DFT results

(110)-oriented Ag1 Au1 Ca1 Y1 surface in F-43m, 7.6 Å film / PBEsol / work function 3.1 eV